Calculated properties

LAK on r2SCAN geometries predicts that a Ga atom (bonded to 3 O and 1 H; to 4 O without the defect; 1.84 Å from the defect) at an O vacancy holding one H (charge -1; as H on metal; the missing O was bonded to 2 Ga and 1 Zn; nearest metals Ga at 1.8 Å, Ga at 1.9 Å, Zn at 2.4 Å, Zn at 3.1 Å and Zn at 3.3 Å) in InGaZnO4 (amorphous, low density, 5.24 g/cm³) (remark: such values missed their lab check; a learned potential made the glass; metals trap two of the electrons, and in HSE06 such forms are almost never as stable as charge +1) has a ⁷¹Ga quadrupole coupling constant (C_Q) of 38.1 MHz.